formula; symmetry; system; functional; remark; result
HfTiN; Cmmm; neutral Ti vacancy, 24-atom cell; PBEsol; -; density of electronic states g(E) within roughly 0.4 eV on either side of the Fermi level 0.563 states/eV per atom
TiSiGe; Fdd2; -; PBEsol; -; density of electronic states g(E) within roughly 0.4 eV on either side of the Fermi level 0.354 states/eV per atom
hcp Zr; -; (112̄0) surface plane, thickness t = 8.0 Å; LDA; -; density of electronic states g(E) within roughly 0.4 eV on either side of the Fermi level 1.484 states/eV per atom
Pt₅Rh₃; I4/mmm; neutral missing Pt atom (VPt) (next to 8 Pt and 4 Rh), 32-atom simulation cell, -0.5% equibiaxial strain parallel to (001); r2SCAN; -; density of electronic states g(E) within roughly 0.4 eV on either side of the Fermi level 1.475 states/eV per atom
IrRhO4; Cmmm; -; WC; -; density of electronic states g(E) within roughly 0.4 eV on either side of the Fermi level 0.513 states/eV per atom
BaSrFe₄P₃Br₃; Amm2; -; LDA; -; "density of electronic states g(E) within roughly 0.4 eV on either side of the Fermi level 0.729 states/eV per atom; DOS spin polarization near EF -26.92 %; largest local magnetic moment (spin contribution) 2.112 Bohr magnetons"
ordered Hf₀.₅Ti₀.₅Si; P2₁/m; -; PBEsol; -; density of electronic states g(E) within roughly 0.4 eV on either side of the Fermi level 0.352 states/eV per atom
hcp Mg; P63/mmc; -; r2SCAN; -; density of electronic states g(E) within roughly 0.4 eV on either side of the Fermi level 0.353 states/eV per atom
Y2PCl3; P4/mmm; S substituting for P, 1 in 4; PBEsol; -; density of electronic states g(E) within roughly 0.4 eV on either side of the Fermi level 0.132 states/eV per atom
Ni₅Te₈; P3̄m1; substitutional I impurity at the Te site (ITe) (3-fold site), 6.25% I substitution; PBEsol; -; density of electronic states g(E) within roughly 0.4 eV on either side of the Fermi level 0.634 states/eV per atom
α-Tl; -; neutral O interstitial (Oᵢ), 36-atom simulation cell, -1% equibiaxial strain parallel to (0001); PBE; -; density of electronic states g(E) within roughly 0.4 eV on either side of the Fermi level 0.473 states/eV per atom
ordered W₀.₅Mo₀.₅SeTe; Pm; substitutional Sb impurity at the Se site (SbSe) (site 3 of 4), 6.25% Sb substitution; PBE; -; density of electronic states g(E) within roughly 0.4 eV on either side of the Fermi level 0.305 states/eV per atom
LaIr₃B₂; P6/mmm; -; optB88-vdW; -; density of electronic states g(E) within roughly 0.4 eV on either side of the Fermi level 0.393 states/eV per atom
In2PSb; P3m1; Ge substituting for Sb, under +0.5% of biaxial strain in the (0001) plane, 1 in 9; LDA; -; density of electronic states g(E) within roughly 0.4 eV on either side of the Fermi level 0.114 states/eV per atom
Ta2NbMo4; Fmm2; W substituting for Mo (site 3 of 4), 12.5% W; optB88-vdW; -; density of electronic states g(E) within roughly 0.4 eV on either side of the Fermi level 0.681 states/eV per atom
ordered NiGe₀.₂₅Si₀.₇₅; Pm; substitutional As impurity at the Ge site (AsGe), substituted fraction x = 1/4; r2SCAN; -; density of electronic states g(E) within roughly 0.4 eV on either side of the Fermi level 0.268 states/eV per atom
C15 ScNi₂; -; -; rVV10; -; density of electronic states g(E) within roughly 0.4 eV on either side of the Fermi level 0.844 states/eV per atom
AuAg₉In₂; Cmmm; -; PW91; -; density of electronic states g(E) within roughly 0.4 eV on either side of the Fermi level 0.287 states/eV per atom
VTaNbC3; P3m1; Ti substituting for Nb, 1 in 4; PBEsol; doubtful: the cells may differ in a second way, such as a distortion that only some of them made, so their differences needn't come from the stated change; density of electronic states g(E) within roughly 0.4 eV on either side of the Fermi level 0.374 states/eV per atom
Cd₆SnSb; P4/mmm; substitutional Pb impurity at the Sn site (PbSn), substituted fraction x = 1/4; PBEsol; doubtful; density of electronic states g(E) within roughly 0.4 eV on either side of the Fermi level 0.312 states/eV per atom
Janus PtSSe; P3m1; Cl substituting for S, 16.7% Cl; PBE+D3(BJ); doubtful; density of electronic states g(E) within roughly 0.4 eV on either side of the Fermi level 0.279 states/eV per atom
L12 NiPt₃; -; neutral missing Ni atom (VNi), cell size N_atoms = 32; PBEsol; -; "density of electronic states g(E) within roughly 0.4 eV on either side of the Fermi level 1.432 states/eV per atom; DOS spin polarization near EF -26.17 %; total magnetic moment per cell 7.6 Bohr magnetons; largest local magnetic moment (spin contribution) 0.716 Bohr magnetons"
CuPt; P4/mmm; -; LDA; doubtful; density of electronic states g(E) within roughly 0.4 eV on either side of the Fermi level 0.814 states/eV per atom
LaPtIn; P6̄2m; substitutional Pb impurity at the In site (PbIn), 16.7% Pb substitution; WC; -; density of electronic states g(E) within roughly 0.4 eV on either side of the Fermi level 0.626 states/eV per atom
ordered PtS₀.₅SeTe₀.₅; Pm; substitutional Bi impurity at the Se site (BiSe) (site 1 of 2), 12.5% Bi substitution; LDA; -; density of electronic states g(E) within roughly 0.4 eV on either side of the Fermi level 0.285 states/eV per atom
TiWMoReS8; Pmm2; -; GFN1-xTB (tight binding); doubtful: it relaxed to a cell whose proportions differ from the given one's by over 8%; "density of electronic states g(E) within roughly 0.4 eV on either side of the Fermi level 0.282 states/eV per atom; polycrystalline shear modulus in the Voigt-Reuss-Hill approximation 23.47 GPa; E_VRH 61.45 GPa; maximum phonon frequency at Γ (simulation cell) 429.4 cm^-1"
CoCu; P4/mmm; -; AM05; -; "density of electronic states g(E) within roughly 0.4 eV on either side of the Fermi level 1.119 states/eV per atom; DOS spin polarization near EF -69.40 %; largest local magnetic moment (spin contribution) 1.695 Bohr magnetons"
HfZr₄TiN₆; Cm; -; PBE; -; density of electronic states g(E) within roughly 0.4 eV on either side of the Fermi level 0.301 states/eV per atom
ordered Hf₀.₄Ti₀.₆N; I4/mmm; substitutional O impurity at the N site (ON) (next to 1 Hf and 5 Ti), 20% O substitution; LAK; -; density of electronic states g(E) within roughly 0.4 eV on either side of the Fermi level 0.412 states/eV per atom
CoNb3S6; P6322; -; PBE; -; density of electronic states g(E) within roughly 0.4 eV on either side of the Fermi level 0.480 states/eV per atom
SrCu₂As₂; Fmmm; -; PBE; -; density of electronic states g(E) within roughly 0.4 eV on either side of the Fermi level 0.374 states/eV per atom
θ-Al₂Cu; I4/mcm; substitutional Zn impurity at the Al site (ZnAl), substituted fraction x = 1/16; PBE; -; density of electronic states g(E) within roughly 0.4 eV on either side of the Fermi level 0.359 states/eV per atom